Calculated properties

According to r2SCAN meta-GGA, a free-standing 0.57 nm diameter [110] nanowire of OsAl (space group Pm-3m) (8 atoms per repeat, as Al4Os4) (remark: partly reconstructed from the ideal cut) has an average bond length change upon relaxation from the ideal cut of 0.4 % and a max. NW cross-sectional width (nucleus to nucleus) of 4.1 Å.